First-principles data

MgPt4PdSb in P4/mmm, neutral Sb-on-Pt antisite, 28-atom cell by revTPSS => DOS within ~0.4 eV of E_F 0.338 states/eV per atom
triiron aluminide, slab cut parallel to the (10-10) plane, thickness ≈ 9 Å, indexed as {10-10} in the underlying hexagonal cell by PBEsol+DMFT => maximum dynamically screened moment of a d shell in the paramagnetic state 2.033 μ_B, maximum instantaneous local moment of a d shell 2.450 μ_B
PdPtAs4 in P21/c, (001) surface, 12.0 Å film by r2SCAN => mean NN distance 2.436 Å, height difference between the highest and lowest nuclei in the film 10.31 Å, shortest interatomic distance 2.413 Å
LaSnSe in P4/nmm, neutral Se-on-Sn antisite, 24-atom cell by r2SCAN => average outward displacement of the defect's nearest neighbors 0.049 Å, largest host-atom relaxation distance 0.097 Å
ordered AgCl0.5Br0.5 in Fmm2 by AM05 (remark: doubtful: it includes the strain energy of another functional's geometry) => formation energy per atom -0.3 eV/atom
ordered TaW0.5Mo0.5S4 in P3m1 by r²SCAN+D3(BJ) (remark: doubtful: the cell's symmetry or starting geometry may have kept it from a lower structure) => DOS within ~0.4 eV of E_F 0.318 states/eV per atom
Ba2AuSn3 in Fmmm, Al substituting for Sn (site 1 of 2), 1 in 12 by HSE06 => DOS within ~0.4 eV of E_F 0.303 states/eV per atom
SnPtS3Se in Cm by rev-vdW-DF2 => calculated largest E_g near the Fermi energy 0.435 eV, calculated occupied-unoccupied gap 0.435 eV
K2NiF4-type AgCs2F4 in I4/mmm, (100) surface plane, 11.1 Å thin film by LDA => vacuum work function 5.0 eV
Cu3Au-type Pt3Ti, Ir on the Ti site, substituted fraction x = 1/8 by r²SCAN+SOC => ΔE_sub 4.3 eV
kappa-phase Mo4Zr9O3 by BEEF-vdW => DOS within ~0.4 eV of E_F 0.720 states/eV per atom
ScVAu4 in P4/mmm, (110) surface, 9.7 Å film by r2SCAN => E_surf 1.1 J/m²
Ni2Si in Pmmn, (010) surface, 9.4 Å film by HSEsol => DOS within ~0.2 eV of E_F 0.369 states/eV per atom
AlZn2Ba in R3m, neutral Al-on-Zn antisite defect (site 1 of 2), 32-site supercell by WC => DOS within ~0.4 eV of E_F 0.616 states/eV per atom
In2Po5 in C2/m by TASK => directionally averaged hole effective mass (harmonic mean) 0.494 mₑ
Ga4Pd3Pt in R3, In on the Pd site, substituted fraction x = 1/12 by PET-OMat-S (machine-learned potential) => ΔE_sub 1.8 eV
Ga2ZnMgSr in I-4m2, (100) surface plane, 6.5 Å thin film by MACE-MPA-0 (machine-learned potential) => E_surf 0.8 J/m²
TaTi3Ge2Si6 in C222, neutral Si-on-Ge antisite defect, 24-site supercell by HSE06 => DOS within ~0.4 eV of E_F 0.212 states/eV per atom
SrSbH in P1 by PET-OMat-S (machine-learned potential) => mean atomic volume 26 Å³/atom
ordered InP0.75Sb0.25 in R3m by LDA (remark: doubtful: it includes the strain energy of another functional's geometry) => formation energy per atom -0.1 eV/atom
CuHf3 in P4/mmm, Mo on the Hf site (13-fold site), substituted fraction x = 1/24 by HSE06 => DOS within ~0.4 eV of E_F 0.663 states/eV per atom
Rh2V5Ta in P-4m2, neutral Rh-on-vanadium antisite defect (site 1 of 2), 32-site supercell by r2SCAN => DOS within ~0.4 eV of E_F 0.917 states/eV per atom
CdHgZnTe3 in P3m1, Ga substituting for Zn (site 2 of 2), 1 in 8 by PET-OMat-S (machine-learned potential) => ΔE_sub 0.5 eV
BaTaSe3 in P63/mmc, (10-10) surface, 12.3 Å film by vdW-DF-cx (remark: doubtful) => vacuum work function 3.1 eV
Co2Rh in P4/nmm, (101) surface plane, 10.0 Å thin film by optPBE-vdW => vacuum work function 4.8 eV
Au8In in C2/m by PET-MAD-S 1.6 (machine-learned potential) => mean atomic volume 18 Å³/atom
NiAs-type cobalt(II) sulfide by r²SCAN+rVV10 => calculated band gap 0.0 eV
Al13Ge2P10Sb5 in P1, intermediate pair by HSE06 => calculated largest E_g near the Fermi energy 0.686 eV, calculated occupied-unoccupied gap 0.374 eV
ZnNb4Si in P4/mcc by PBEsol => mean atomic volume 16 Å³/atom
PbInTlCaBr6 in R3 by PBEsol (remark: doubtful) => electron effective mass 0.79 mₑ
Ca2HFBr2 in P-4m2 by HSE06+D3(BJ) => incompressibility 34 GPa
RhCoCu2Al6 in P3m1 by r2SCAN => mean atomic volume 14 Å³/atom